HgZn3Pt4Hf4 (space group P-1, #2); r²SCAN; DOS near E_F (about ±0.4 eV) 0.378 states/eV per atom; maximum zone-centre vibrational frequency of the computational cell 213.4 cm-1
NiCo3Si2 (space group P-4m2, #115); vdW-DF3-opt1; DOS near E_F (about ±0.4 eV) 1.077 states/eV per atom